DFT results

At the r²SCAN level, AgAlGeS₄ in I4̄ shows a lowest photon energy hν with α ≥ 10 μm⁻¹ of 3.170 eV, a spectral reflectance at 589 nm of 19.22 %, a 589 nm refractive index of 2.562, an Im(ñ) at 589 nm of 0.000, a 193 nm refractive index of 2.311 and an Im(ñ) at 193 nm of 1.458.

According to r²SCAN, Ac₂HfN₂Te₂ in I4/mmm has a lowest photon energy hν with α ≥ 10 μm⁻¹ of 2.300 eV, a spectral reflectance at 589 nm of 30.43 %, a 589 nm refractive index of 3.424, an Im(ñ) at 589 nm of 0.337, a 193 nm refractive index of 1.991 and an Im(ñ) at 193 nm of 2.182.

At the TM level, NaCuSe in Cmme shows a lowest photon energy hν with α ≥ 10 μm⁻¹ of 2.832 eV, a spectral reflectance at 589 nm of 21.44 %, a 589 nm refractive index of 2.725, an Im(ñ) at 589 nm of 0.004, a 193 nm refractive index of 1.424 and an Im(ñ) at 193 nm of 1.417.

According to TASK, Na₂Li₂TiS₂O₂ in C2/m has a lowest photon energy hν with α ≥ 10 μm⁻¹ of 2.372 eV, a spectral reflectance at 589 nm of 17.10 %, a 589 nm refractive index of 2.381, an Im(ñ) at 589 nm of 0.239, a 193 nm refractive index of 1.530 and an Im(ñ) at 193 nm of 0.985.